LAK on r2SCAN geometries predicts that an O atom (bonded to 2 Ga and 1 Zn; 2.55 Å from the defect) at an O vacancy holding one H (charge +1; as H on metal; the missing O was bonded to 2 In, 1 Ga and 1 Zn; nearest metals In at 2.0 Å, Zn at 2.2 Å, In at 2.8 Å, Ga at 3.3 Å and Ga at 3.5 Å) in amorphous InGaZnO4 (cooled at 270 K/ps) (remark: such values missed their lab check; a learned potential made the glass; includes a lasting rearrangement of the glass) has a C_Q(¹⁷O) of 4.48 MHz.